Computed values

Compound	Symmetry	System	Theory	Remark	Result
interstitial F at the coincidence interface of Al3Sc(111) with N-terminated WC-type TaN(0001)	-	one solute atom per 0.87 nm², matched at 1:4 surface cells, rotated by 0°, TaN strained by -1.6% and -1.6%	r2SCAN	not checked against measurements; an idealized interface, with no sites tried inside the TaN; the fracture surfaces are metastable; the conductor would break within itself first	free-surface segregation energy from an interstitial site in bulk Al₃Sc (negative if bound), solute on the Al₃Sc fracture surface -2.57 eV
monoclinic HfO2	P21/c	W on Hf's site next to a vacancy of O, on the O site with 3 Hf neighbours at a mean 2.08 Å, net spin 2 μB at charge +2 and 1 μB at charge +1, in a metastable form at charge +2 and +1	DD-r2SCAN	such values missed their lab check	vertical photoluminescence energy for electron capture at charge +2 1.72 eV; vertical absorption energy for exciting an electron from the defect at charge +1 to the conduction band 3.68 eV
Zn diffusion along the coincidence interface of Cu(111) with C-terminated 3C-SiC(-1-1-1)	-	coincidence-site match of 13:9 surface cells, θ = 13.9°, SiC strain -1.4%, -1.4%	RPBE	the same calculation in r2SCAN missed its lab check; an idealized interface	E_m(Zn_Cu–V_Cu) along [1̄01] 0.54 eV; E_m(Zn_Cu–V_Cu) along [12̄1] 0.54 eV
Cu grown by thermal ALD on Cu(111) from Cu(hfac)(COD)/Al(CH₃)₃	-	doses: 10 Pa for 2 s then 100 Pa for 10 s, with 5 s purges, cod: 1,5-cyclooctadiene, hfac: hexafluoroacetylacetonate	a mean-field microkinetic model on optB88-vdW//rev-vdW-DF2 (worse than guessing on published processes)	this model missed its lab check; the precursor already loosens a ligand as it lands; the model has no sink for the precursor's carbon, so any that stays limits growth; growth, off the film's composition, with solid C favoured; the co-reactant alone keeps depositing its own metal	net number of Cu atoms deposited per unit area per cycle at 400 °C 4.8 atoms/nm²
HZO (HfZrO₄)	Pc	defect pair of substitutional Sr on the Hf site and a H interstitial, atomically ordered alloy, global-minimum geometry for each charge state q	r2SCAN	not checked against measurements	minimum principal component of the elastic dipole tensor, charge state -3, Fermi level at the valence band maximum (positive for expansion) 13.5 eV; intermediate principal component of the defect elastic dipole in charge state -3, Fermi energy at the valence-band maximum, positive for a defect that expands the host 22.0 eV; largest elastic dipole eigenvalue at charge -3, Fermi energy at the valence-band maximum (positive if the lattice expands) 35.4 eV
baddeleyite (zirconium dioxide)	-	defect pair of substitutional Mg on the Zr site and substitutional Ti on the Zr site, charge -2, atom: Ti with 7 O at 1.80 to 2.39 Å, part of the defect	r2SCAN ΔSCF	such values missed their lab check, which had only other elements	Ti 2p core-level binding energy shift relative to substitutional Ti on the Zr site in charge state 0 -0.55 eV; initial-state contribution to the Ti 2p core-level shift relative to substitutional Ti on the Zr site in charge state 0 -0.67 eV; Ti 2p XPS shift due to final-state effects (referenced to titanium substituting for zirconium in the 0 charge state) 0.12 eV
amorphous multicomponent oxide with In, Ga and Zn cations in a mole ratio of 1:3:2	-	O atom (of a hydroxyl; neighbours Ga at 1.95 Å (which has 4 O), Zn at 2.00 Å (5 O), Zn at 2.22 Å (4 O); H at 1.003 Å; 1.0 Å from the defect) at interstitial H (charge +1; as a hydroxyl; nearest metals Ga at 2.3 Å, Zn at 2.4 Å, Zn at 2.5 Å, Zn at 2.7 Å and Ga at 2.9 Å), broadening = 1 eV, energy calibrated to expt. ZnO peak	LAK with a full core hole on r2SCAN geometries	such values missed their lab check; a learned potential made the glass; includes a lasting rearrangement of the glass	O K-edge XANES onset energy at σ = 0.25 Mb 534.05 eV; centroid energy of the O K-edge absorption spectrum between 528 and 548 eV 539.83 eV; oxygen K-edge absorption peak energy (1st of 3 peaks) 536.1 eV; photon energy of O K-edge absorption peak 2 of 3 539.8 eV; position of the 3rd of 3 oxygen K-edge X-ray absorption peaks 546.5 eV
amorphous multicomponent oxide with In, Ga and Zn cations in a mole ratio of 3:1:2	-	O atom (bonded to 1 Ga and 2 Zn; 3.02 Å from the defect) at an O vacancy with one H 3.6 Å away (charge -1; as H on metal; the missing O was bonded to 3 In and 1 Ga; the metals nearest to the vacant site are Zn at 1.5 Å, Ga at 1.6 Å, In at 2.5 Å, Zn at 2.8 Å and Zn at 3.5 Å)	LAK on r2SCAN geometries	such values missed their lab check; a learned potential made the glass; it may ionize in a larger cell; metals trap two of the electrons, and in HSE06 such forms are almost never as stable as charge +1	¹⁷O NMR quadrupolar coupling parameter C_Q 4.91 MHz
model 2 of the amorphous SiO₂/amorphous InGaZnO₄ heterostructure	-	O atom (bonded to 1 N at 1.45 Å, 1 Ga at 1.97 Å and 1 In at 2.13 Å; bonded to the added N; 1.6 Å into the amorphous InGaZnO4 from the interface) at an O vacancy with added N (charge +1; 2.2 Å into the amorphous InGaZnO4 from the interface) in a stack	r2SCAN ΔSCF on HSE06 geometries	atoms' shifts narrowly missed their lab check; one small model of the interface; includes a wider rearrangement of the stack; atoms move off their sites	O 1s core-level shift relative to the same atom in the defect-free structure 0.89 eV
bilayer of GaSe-type GaInSe2 (Se-Ga-In-Se from the bottom) midway between AbbA BaaB and AbbA CbbC stacking	-	site order: bottom to top, uppercase = anion	optB86b-vdW	not checked against measurements; sensitive to the choice of valence shells	ΔE w.r.t. AbbA BaaB stacking 14.31 meV per unit cell; interlayer spacing d (between the facing atomic planes) 3.241 angstrom
aluminium fluoride (AlF₃)	-	recoiling F atom, α-AlF₃, 2-fold coordinated by Al, 176-atom supercell at 0 K, recoil along [0.76 0.24 -1 0.91], 28° from the nearest bond direction, impact parameter 0.7 Å to the F atom 5.0 Å ahead, single trajectory at 46.9 eV recoil energy	r2SCAN molecular dynamics	-	PKA displacement at t = 3.1 fs 0.66 angstrom; PKA displacement at t = 4.15 fs 0.86 angstrom; PKA displacement at t = 6.46 fs 1.22 angstrom; PKA displacement at t = 9.32 fs 1.52 angstrom; PKA displacement at t = 13.88 fs 1.76 angstrom; PKA displacement at t = 20.44 fs 1.96 angstrom
W diffusion along the symmetric tilt grain boundary of hcp Ru with boundary plane (112̄1) and tilt axis [11̄00]	-	-	RPBE	the same calculation in r2SCAN missed its lab check	segregation energy referenced to the solute's lowest-energy site in bulk Ru (negative values favor segregation) -0.15 eV
the aqueous cleavage of the Ge-O bond of GeH2(GeH3)-OH (a cluster model of germanium) by OH⁻	-	3 further explicit waters, etchant at 1 mol/L, associative path	r2SCAN-D4/SMD//B3LYP-D4	this method missed its lab check	free energy of activation ΔG_act (25 °C, max. rise from reactants or any prior minimum) 34.9 kJ/mol; log10 of the reaction rate per bond in 1/s from the Eyring equation at 25 °C with 1 M etchant 6.7
Sb adatom at a close-packed Ag(100) step	-	-	PBEsol	not checked against measurements	adatom adsorption energy at the lower step edge, referenced to the isolated atom (negative if bound) -3.772 eV
amorphous multicomponent oxide with In, Ga and Zn cations in a mole ratio of 10:1:1	-	hydroxyl's O at interstitial H (charge -1; with two electrons trapped on metals)	LAK ΔSCF on r2SCAN geometries	a learned potential made the glass; most sites may ionize in a larger cell; some sites aren't minima in HSE06; most sites include a lasting rearrangement of the glass; most sites are probably less stable than at charge +1	1σ spread of the O 1s core-level binding-energy shift over 30 sites 0.47 eV
Si vacancy near the interface of a SiO₂ layer on 4H-SiC(11̄00)	-	on the 4H-SiC side, 3.8 Å from interface 2, site with 4 C nearest neighbors	HSE06	one site in one model; the defect moves or rebonds away from this site	net spin moment of the cell at charge +1 1 μB; shortest C···C separation across the vacancy, charge state +1 1.56 angstrom; maximum Hirshfeld spin moment on a single atom (C), charge state +1 0.47 μB
gaseous Hf(NiPr2)(OMe)3	-	name: (diisopropylamido)trimethoxohafnium	binary-encounter-Bethe (BEB) theory on Hartree-Fock orbitals with an ωB97M-V threshold	not checked against measurements	total electron-impact ionization cross section at the peak 34.6 Å²; position of the maximum in the electron ionisation cross-section 80 eV
reaction Rh(MeCp)(chd)* → Rh(chd)* + (MeCp)* on Rh(111) precovered with 10.2 H per nm²	-	1.57 nm² cell, chd: 1,3-cyclohexadiene	RPBE//rev-vdW-DF2	the path may rise further; any barrier to entering the layer is left out; only an estimate, as no saddle converged	energy of the activated complex relative to the reactant in the gas phase 1.50 eV
α-quartz silica	P3₂21	defect pair of substitutional As on the Si site and substitutional S on the O site, charge 0, spin 1/2, about C1 symmetry, nucleus: O with 1 Si at 1.63 Å and 1 As at 1.75 Å, 3.2 Å from the atom with the most spin	r2SCAN on HSE06 geometries	-	electric quadrupole interaction constant eQV_zz/h of O-17 -7.31 MHz; Voronoi spin population of the atom 0.025 electrons
the reaction Sc(N(CH3)2)3* → Sc(CH3NCH2)(N(CH3)2)2* + H* on Al/Sc-terminated Al3Sc(111) precovered with 10.3 Sc per nm²	-	2.03 nm² cell	harmonic transition-state theory on rev-vdW-DF2	this method missed its lab check on clean surfaces' barriers; the program warned about an electronic state; may be too fast, as any rise to the separated fragments isn't counted	log10 of the forward rate constant in s⁻¹ at 200 °C 9.8; log10 of the forward rate constant in s⁻¹ at 300 °C 10.3; log10 of the forward rate constant in s⁻¹ at 400 °C 10.6; log10 of the reactive sticking coefficient at 300 °C 0.0
ditantalum nitride (Ta₂N)	P3̄1m	K diffusing by the vacancy mechanism, substitutional on the Ta site, paired with V_Ta	r2SCAN	not checked against measurements	solute–vacancy binding enthalpy at 0 K (positive when the pair is bound) 1.62 eV
amorphous multicomponent oxide with In, Ga and Zn cations in a mole ratio of 3:2:1	-	O atom (bonded to 2 In and 1 Ga; 3.13 Å from the defect) at an O vacancy (charge +2; the missing O was bonded to 1 In and 2 Ga; nearest metals Ga at 1.7 Å, In at 2.3 Å, Ga at 2.9 Å, Ga at 3.0 Å and In at 3.5 Å)	LAK on r2SCAN geometries	such values missed their lab check; a learned potential made the glass	¹⁷O NMR quadrupolar coupling parameter C_Q 4.35 MHz
Aurivillius-phase strontium bismuth tantalate	Cmc2₁	Mn interstitial	r2SCAN with HSE06 band edges	a lower state may be missing	zero-phonon line energy E_ZPL for capture of an electron by the defect with charge +4 2.05 eV; structural relaxation energy after a defect of charge +4 captures an electron 0.94 eV; mean energy of the phonons coupled to electron capture by a center of charge +4 77 meV; classical activation energy for non-radiative electron capture by a centre of charge +4 0.33 eV; emission FWHM at 300 K for electron capture in charge state +4 0.67 eV
oxygen at an interstitial site near the junction of orthorhombic-phase Hf₀.₅Zr₀.₅O₂(100) and amorphous SiO₂	-	0.1 Å into the orthorhombic Hf0.5Zr0.5O2 from interface 1, bonded to 2 Hf + 1 Zr at charge +1, bonded to 1 Hf + 1 Si + 1 Zr at charge -2	TASK	one site in one model; the defect moves or rebonds away from this site; the same calculation in HSE06 missed its lab check	trap level E_t(+1/0) referenced to E_V of orthorhombic Hf₀.₅Zr₀.₅O₂ 1.34 eV; trap level E_t(0/-2) referenced to E_V of orthorhombic Hf₀.₅Zr₀.₅O₂ 1.14 eV